Computed values

According to r²SCAN, NbSiC2 in P3m1 (+2.4% uniaxial strain along [0001], other dimensions held) has a DOS within ~0.4 eV of EF of 0.208 states/eV per atom, a strain energy per atom of 9.298 meV atom⁻¹ and a longitudinal stress in uniaxial tension (+) or compression (−) of 10.21 GPa. At the LDA level, La3Rh2 in R-3 shows a DOS within ~0.4 eV of EF of 0.837 states/eV per atom. At the r2SCAN+rVV10 level, Hf3TiAl2C2 in P-3m1 (P-3m1 order with 0% unlike pairs) shows a DOS within ~0.4 eV of EF of 0.314 states/eV per atom. According to PBE+D2, palladium diselenide in Pa-3 has a DOS within ~0.4 eV of EF of 0.579 states/eV per atom. At the rev-vdW-DF2 level, ordered Ta0.5Nb0.5C in P-6m2 (P-6m2 order with 62% unlike pairs) shows a DOS within ~0.4 eV of EF of 0.749 states/eV per atom. At the GGA-PBE level, Co2IrNiAs2 in P-62m (-1% biaxial strain in the (0001) plane) (remark: doubtful) shows a DOS within ~0.4 eV of EF of 0.895 states/eV per atom and a spin polarization ratio near the Fermi energy of -47.90 %. According to GGA-PBEsol, Hf3Zr3Al6C10 in P-3m1 (-3% uniaxial strain along [0001]) has a DOS within ~0.4 eV of EF of 0.094 states/eV per atom, a strain energy per atom of 12.18 meV atom⁻¹ and a longitudinal stress in uniaxial tension (+) or compression (−) of -10.76 GPa. At the r²SCAN level, ZrTi6PtSi8 in Pm (at 5 GPa) shows a DOS within ~0.4 eV of EF of 0.464 states/eV per atom. At the revPBE level, WMoN2 in C2/m (+1% uniaxial strain along [010], other dimensions held) (remark: doubtful: the average over energy may be far from the value at the Fermi level itself, and can even change the other way) shows a DOS within ~0.4 eV of EF of 0.464 states/eV per atom. According to GGA-PBEsol, TiTaNbCo9 in P4mm (+1.6% biaxial strain in the (001) plane) has a DOS within ~0.4 eV of EF of 1.189 states/eV per atom and an average of the two in-plane principal stresses (tension taken as positive) of 5.764 GPa. At the GGA-PBE level, Hf3Ni2Si3 in Cmcm shows a DOS within ~0.4 eV of EF of 0.488 states/eV per atom. At the GGA-PBEsol level, boron carbide (B13C2) (-1.5% biaxial strain in the (10-10) plane) shows a DOS within ~0.4 eV of EF of 0.198 states/eV per atom.